At the r2SCAN level, Ca3LaZn8 [P3m1] shows a resistivity × MFP, worst axis of 32.7 ×10⁻¹⁶ Ω m². At the r2SCAN level, La2TiIr4Si3 [P-4m2] shows a resistivity × MFP, worst axis of 57.7 ×10⁻¹⁶ Ω m². According to r2SCAN, ScMg4Rh5 [P4/mmm] has a resistivity × MFP, worst axis of 14.1 ×10⁻¹⁶ Ω m². According to r2SCAN, NiCu4Au3 [I4/mmm] has a resistivity × MFP, worst axis of 10.9 ×10⁻¹⁶ Ω m². At the r²SCAN+rVV10 level, Y4GaSbTe2 [P2/m] shows a resistivity × MFP, worst axis of 64.0 ×10⁻¹⁶ Ω m². According to r2SCAN, Rh4IrIn5 [P4/mmm] has a resistivity × MFP, worst axis of 20.2 ×10⁻¹⁶ Ω m². At the r2SCAN level, CaLaPd5P2 [P4/mmm] shows a resistivity × MFP, worst axis of 55.8 ×10⁻¹⁶ Ω m². At the r2SCAN level, LaYIr2B2N2 [P4mm] shows a resistivity × MFP, worst axis of 36.2 ×10⁻¹⁶ Ω m². According to r²SCAN+rVV10, Ba2Au3Bi5 [Ibam] has a resistivity × MFP, worst axis of 53.5 ×10⁻¹⁶ Ω m². According to r2SCAN, SrAl2H2 [P-3m1] has a resistivity × MFP, worst axis of 164 ×10⁻¹⁶ Ω m². At the r2SCAN level, Zr3GeC [Cmcm] shows a resistivity × MFP, worst axis of 25.3 ×10⁻¹⁶ Ω m². According to r2SCAN, Pd8SnAs2 [C2/m] has a resistivity × MFP, worst axis of 17.1 ×10⁻¹⁶ Ω m². At the r2SCAN level, ScPt5 [P-62m] shows a resistivity × MFP, worst axis of 10.9 ×10⁻¹⁶ Ω m². According to r2SCAN, Mn2CoRh9 [P4/mmm] has a resistivity × MFP, worst axis of 17.6 ×10⁻¹⁶ Ω m². At the r2SCAN level, Ba3Au4Zn2In2 [P-3m1] shows a resistivity × MFP, worst axis of 40.8 ×10⁻¹⁶ Ω m². According to r2SCAN, Ni4AuAl5 [P4/mmm] has a resistivity × MFP, worst axis of 11.7 ×10⁻¹⁶ Ω m².